Computed values

| crystal | symmetry | case | method | remark | result |
|---|---|---|---|---|---|
| Nb2AlC MAX phase | P63/mmc | - | LDA | - | density of states N(E) averaged over approximately EF ± 0.2 eV 0.399 states/eV per atom |
| Ge2SbGaTe5 | P3m1 | -1.5% biaxial strain in the (0001) plane | rev-vdW-DF2 | - | density of states N(E) averaged over approximately EF ± 0.2 eV 0.338 states/eV per atom; strain energy Es 2.972 meV per atom; mean in-plane stress σ∥ (positive = tensile) -1.095 GPa |
| Hf2ZrVN4 | Pmm2 | - | r²SCAN | doubtful | density of states N(E) averaged over approximately EF ± 0.2 eV 0.451 states/eV per atom |
| SrNi2Ag3 | P6/mmm | -0.5% biaxial strain in the (0001) plane | r²SCAN | doubtful | density of states N(E) averaged over approximately EF ± 0.2 eV 0.490 states/eV per atom |
| ZrTi2N2O | I4mm | +1% biaxial strain in the (100) plane | r²SCAN | - | density of states N(E) averaged over approximately EF ± 0.2 eV 0.481 states/eV per atom; strain energy Es 2.641 meV per atom; mean in-plane stress σ∥ (positive = tensile) 3.922 GPa |
| PdZr3Ni2Si3 | P3m1 | - | r²SCAN+rVV10 | - | density of states N(E) averaged over approximately EF ± 0.2 eV 0.489 states/eV per atom |
| Ag4SbAs | P4mm | - | GGA-PBE | - | density of states N(E) averaged over approximately EF ± 0.2 eV 0.424 states/eV per atom |
| AuAgZn2 | Fm-3m | +1.6% biaxial strain in the (001) plane | GGA-PBE | - | density of states N(E) averaged over approximately EF ± 0.2 eV 0.235 states/eV per atom; average Fermi velocity 14.29 10⁵ m/s; mean in-plane stress σ∥ (positive = tensile) 0.338 GPa |
| Fe3RhN | Pm-3m | +1.6% biaxial strain in the (111) plane, other dimensions held | LDA | - | density of states N(E) averaged over approximately EF ± 0.2 eV 1.201 states/eV per atom; near-EF spin polarization -5.92 %; max. atomic spin moment ms 2.036 Bohr magnetons; strain energy Es 6.445 meV per atom; mean in-plane stress σ∥ (positive = tensile) 6.991 GPa |
| InLiO | P4/mmm | at 10 GPa | MS2 | - | density of states N(E) averaged over approximately EF ± 0.2 eV 0.130 states/eV per atom |
| PbSi4CGe4 | Imm2 | +1% biaxial strain in the (001) plane | GGA-PBE | doubtful | density of states N(E) averaged over approximately EF ± 0.2 eV 0.119 states/eV per atom |
| Sb2RuCoO6 | P4mm | at 4 GPa | LDA+U | - | density of states N(E) averaged over approximately EF ± 0.2 eV 0.374 states/eV per atom |